First-principles data

1. gamma′-Ni3Al: DFT-LDA V/N 10.6 Å^3/atom
2. monoclinic ordered Hf0.5Ti0.5S0.5SeTe0.5 (space group Pm): rev-vdW-DF2 V/N 24.2 Å^3/atom
3. Cu2CdSiSe2Te2 (space group C2), -2% uniaxial strain along [001]: DFT (PBEsol) V/N 24.4 Å^3/atom
4. RhNiCu3Al5 (space group P4mm): r2SCAN meta-GGA V/N 12.8 Å^3/atom
5. cubic Pt6GaSn (space group Fm-3m), at 9 GPa: DFT (PBEsol) V/N 14.9 Å^3/atom
6. rhombohedral BiCuO2 (space group R-3m): MACE-MPA-0 (machine-learned potential) V/N 17.4 Å^3/atom
7. MoZrSeTe3 (space group P3m1): rVV10 V/N 27.7 Å^3/atom
8. rhombohedral Ag3CuBr8 (space group R-3m), at 1 GPa: GFN1-xTB (tight binding) V/N 25.1 Å^3/atom